We ran LC-ωPBE-D3(BJ)/SMD//B3LYP-D4 on the splitting of the Zr–N bond of Zr(OH)3-NHZr(OH)3 (a molecular model of the oxidised surface of zirconium nitride) on reaction with HCl in water (3 further explicit waters, etchant at 1 mol/L, its parts already together, a path on which the metal first binds the new group) (remark: this method missed its lab check; the change with temperature is unreliable; the metal has fewer neighbors than in many solids, so may react far more easily than its film; the metal may hold too few waters; ωB97M-V's barriers on metals are below measured ones; forms with a further bridge, which can be much lower, were left out) and found that its log10(k_Eyring/s⁻¹) per bond at 80 °C with 1 mol/L pre-associated etchant is 5.5.
When a shorted capacitor of polar (Pca21) Hf0.5Zr0.5O2 (001) on Ti-ended TiN(111) and under Au(111) (8 cation planes thick, ordered alloy, rock-salt TiN and fcc Au strained to fit the film, abrupt single-domain model, polarization counted from cubic fluorite, polarized away from the top interface) is calculated with RPBE on r2SCAN+rVV10 geometries (remark: not checked against measurements; the film became distorted at an interface), the internal electric field along the film normal (positive along the polarization) is -10.5 MV/cm.
When the Pt_Zr defect in monoclinic zirconia (charge -3, spin 1/2, about C1 symmetry, nucleus: Pt with 4 O at 2.02 to 2.33 Å and 1 Zr at 2.79 Å, part of the defect and with the most spin) is calculated with PBEsol on HSE06 geometries (remark: transition-metal guests' couplings missed their lab check; this charge is never the stable one; the orbital term is left out, and may be large), the axial component (A∥ − A_iso)/2 of the ¹⁹⁵Pt hyperfine tensor is -206 MHz.
When gaseous H3PO4 (name: phosphoric acid) is calculated with binary-encounter-Bethe (BEB) theory on G0W0 levels//ωB97X-D3(BJ) (remark: not checked against measurements), the total ionisation cross section σ_ion for 12 eV electrons is 0.0318 Å², the total ionisation cross section σ_ion for 15 eV electrons is 0.573 Å², the total ionisation cross section σ_ion for 20 eV electrons is 2.27 Å², the total ionisation cross section σ_ion for 30 eV electrons is 5.30 Å², the total ionisation cross section σ_ion for 50 eV electrons is 8.42 Å² and the total ionisation cross section σ_ion for 70 eV electrons is 9.52 Å².
We ran RPBE on the Σ35 (513)[11-2] symmetric tilt grain boundary in fcc Cu (pulled along its normal at 0 K with the lateral lattice held, 40-site bicrystal 4.4 Å across at its narrowest with boundaries 12 Å apart, 450 eV cutoff, strain counted from the clean bicrystal's length, tension positive) (remark: not fully relaxed) and found that its normal stress σ at a strain of 21% is 9.6 GPa.
We ran r2SCAN on Ga on In's site next to a vacancy of In in bixbyite In2O3 (Ia-3) (on the In site with 6 O neighbours at a mean 2.19 Å and the In site with 6 O neighbours at a mean 2.19 Å, net spin 3 μB at charge +2 and 2 μB at charge +1) (remark: the same atoms are lower as another defect; the carrier changes its orbital on the way; such barriers missed their lab check, and real ones can be far lower) and found that its ΔEb for electron capture, q = +2 (classical, from potential energy curves along the configuration coordinate) is 1.69 eV.
When the Mg_Al–N_O complex in θ-alumina (charge +1, spin 1/2, on the O site with 3 Al at a mean 1.83 Å and the Al site with 6 O at a mean 1.93 Å, about C1 symmetry, nucleus: O with 3 Al at 1.73 to 1.87 Å, 2.71 Å from the atom with the most spin) is calculated with HSE06, the p-orbital spin population in the atom's PAW sphere is 0.018 electrons.
When W diffusion along the Σ7 (0001) twist grain boundary in hcp Ru is calculated with r2SCAN (remark: this method missed its lab check), the ΔE for moving the solute from its most stable bulk Ru site to the segregation site (negative = downhill) is -0.13 eV.
We ran r2SCAN-D4/SMD//B3LYP-D4 with no outer waters on the aqueous conversion of [Mn(C2O4)(OH)(H2O)3]⁻ (octahedral, sextet, ligand bound by 2 carboxyl O) to [Mn(C2O4)(OH)(H2O)]⁻ (tetrahedral, sextet, ligand bound by 2 carboxyl O) (balanced by liquid water; ligand, in any protonation state: oxalate) (remark: not checked against measurements) and found that its standard free energy change ΔG° at 25 °C is 6.5 kJ/mol.
We ran r2SCAN+rVV10 with HSE06 band edges on the Pd_i defect in wurtzite cadmium selenide (remark: a lower state may be missing) and found that its E_ZPL (electron capture, initial charge +1) is 1.03 eV, its lattice relaxation energy for electron capture by the +1 charge state is 0.27 eV, its average phonon energy for electron capture in charge state +1 is 17 meV, its lower bound on the Huang–Rhys factor S for electron capture in charge state +1 is 15.6, its classical nonradiative multiphonon (NMP) barrier for electron capture in charge state +1 is 0.52 eV and its emission bandwidth at 300 K for electron capture by a center of charge +1 is 0.28 eV.
When the gas-phase dissociation La(NH2)(OEt)2 → La(NH2)(OEt) + OEt is calculated with PBE0-D3(BJ)//ωB97X-D3(BJ) (remark: not checked against measurements; a structure keeps a stray imaginary mode), the bond dissociation energy (BDE) at 0 K is 4.44 eV.
When the reaction of Al(N(CH3)2)2* with ZrF4* to Al(N(CH3)2)2F* + ZrF3* on the Al-terminated (110) face of D023 ZrAl3 is calculated with r2SCAN+rVV10//rev-vdW-DF2 (remark: the same calculation in rev-vdW-DF2 missed its lab check), the ΔE‡ from the separately adsorbed reactants is 0.84 eV.
We ran LAK on r2SCAN geometries on an O atom (bonded to 1 Ga and 3 Zn at 1.82 to 2.41 Å) in amorphous In-Ga-Zn-O (In:Ga:Zn = 1:3:6) (defect-free, quenched sample 8) (remark: such values missed their lab check; a learned potential made the glass) and found that its ¹⁷O QCC (C_Q) is 3.35 MHz.
We ran LDA on (Mg, Zr) co-doped layered hexagonal AlN with 16.7% Mg and 16.7% Zr on the cation sites, layers held flat (clamped to the wurtzite phase's (0001) plane at -3% biaxial strain, one quasi-random Al32Mg8Zr8N48 cell) (remark: not checked against measurements) and found that its energy referenced to the wurtzite film is 442.2 meV per formula unit.
We ran TASK on interstitial H near the interface of HfO2 on Ge(001) (5.3 Å into the Ge from interface 2, the lower (001) face of Ge against HfO2, bonded to 2 Ge at charge +1, bonded to 1 Ge at charge -1) (remark: one site in one model; a metastable level in HSE06; the same calculation in HSE06 missed its lab check) and found that its trap energy ET − EV for the 0/-1 transition, referenced to the Ge valence band is 0.33 eV.
We ran r2SCAN+rVV10 on r2SCAN geometries on a single interstitial Co atom in a-Sc2O3 (Fermi level at mid-gap) (remark: not checked against measurements; a learned potential made the glass) and found that its lowest-energy charge state is 2 e.